First-principles data

Within r2SCAN with spin–orbit coupling + Boltzmann transport with a constant mean free path, YMg2Cu9 (space group P63/mmc, no. 194) (r2SCAN structure) (remark: the same calculation in r2SCAN missed its lab check; so anisotropic that a polycrystal's value can lie far from the mean) is found to have an apparent carrier concentration from the magnitude of the mean Hall coefficient at 295 K of 7.84 ×10²² cm⁻³ and a Hall-effect mobility at 295 K per nm of carrier mean free path of 0.602 cm²/(V s).